Simulation summary

Q: What does WC give for Ag2CdSiSe3Te (Cm) (remark: doubtful: the gap is so narrow that the bands may be crossed or inverted)?
A: The computed minimum direct band gap is 0.219 eV.